{"formula": "the bcc Mo(110) / about 5 Å of melt-quenched TiN / bcc Mo(110) junction", "case": "the lowest in energy of 3 small samples, listed from the bottom up, close-packed rows parallel", "xc": "RPBE", "remark": "the same calculation in r2SCAN missed its lab check; a learned potential made the glass; the film has reacted with the leads", "rigid W_sep at the weakest rigid cut [J m-2]": 4.29, "work of separation with relaxation, at the weakest rigid cut [J m-2]": 2.96, "rigid W_sep at the lower Mo/TiN interface [J m-2]": 4.76, "rigid work of separation between the TiN and the upper Mo [J m-2]": 4.53}